{"formula": "CuYS2", "sg": "P3m1, trigonal", "xc": "hybrid DFT (HSE06)", "mean electron mass [m_e]": 0.79}
{"formula": "K2SnBr6", "sg": "Fm-3m", "case": "on the lattice of K2SnCl6", "xc": "DFT (r2SCAN)", "mean distance to the nearest neighbour [Å]": 2.778, "mean distance from the Br site to its first shell of neighbours [Å]": 2.561}
{"formula": "KO", "sg": "Cmce", "xc": "mBJ", "remark": "doubtful", "hole mass (harmonic mean over directions) [m_e]": 7.672}
{"formula": "SnZn3O", "sg": "Pm-3m, cubic", "xc": "optB88-vdW", "energy of formation [eV/atom]": -0.22}